{"compound": "amorphous Si3N4 with 4.3 F and 4.3 NH per nm²", "system": "band of the bend of NH bonded to two Si (mixed with the antisymmetric Si-N stretch of NH bonded to two Si; the higher in wavenumber of 2 such; 4 modes per cell), 1.2 nm² cell", "method": "r2SCAN+rVV10", "remark": "not checked against measurements; one small patch, and a learned potential made the glass", "infrared intensity (per cell, field normal to the surface) [km/mol]": 32}